First-principles data

zincblende GeSi in F4̄3m, No. 216
functional: HSE06
formation energy: 0.02 eV/atom

cubic BiO₆Sr₂Y in Pn3̄, No. 201
functional: r2SCAN
formation energy: -2.64 eV/atom

orthorhombic OsW in Pmma, No. 51
functional: r2SCAN
formation energy: 0.12 eV/atom

monoclinic AlGaO₅Ti in P2/c, No. 13, without spin polarization
functional: r2SCAN+U
formation energy: -2.89 eV/atom

hexagonal Ge₃N₅Sc in P6₃/mmc, No. 194
functional: r2SCAN
formation energy: -0.30 eV/atom

LiHgPb2 in P4mm
functional: r2SCAN
formation energy: -0.18 eV/atom

tetragonal RhTa₂Zn in P4mm, No. 99
functional: r2SCAN
formation energy: -0.32 eV/atom

cubic SnY₃ in Pm3̄m, No. 221
functional: r2SCAN
formation energy: -0.46 eV/atom

orthorhombic B₄NbTh in Cmmm, No. 65
functional: r2SCAN
formation energy: -0.66 eV/atom

trigonal Ir₂Te₆W in P3̄1m, No. 162
functional: r2SCAN+rVV10
formation energy: -0.07 eV/atom

orthorhombic Na₂O₅PtZr in Pnma, No. 62
functional: r2SCAN
formation energy: -2.00 eV/atom

monoclinic CrMn₂S₃ in C2/c, No. 15
functional: HSE06
formation energy: -1.09 eV/atom

hexagonal Pt₃Sn₂Zn₅ in P6₃/mmc, No. 194
functional: r2SCAN
formation energy: -0.43 eV/atom

tetragonal H₁₆Mg₃Mn₂ in P4̄, No. 81
functional: r2SCAN
formation energy: -0.09 eV/atom

GeSiH2 in P213
functional: r2SCAN
formation energy: 0.09 eV/atom

rhombohedral Bi₂Po₂Te in R3m, No. 160
functional: r2SCAN+rVV10
formation energy: -0.19 eV/atom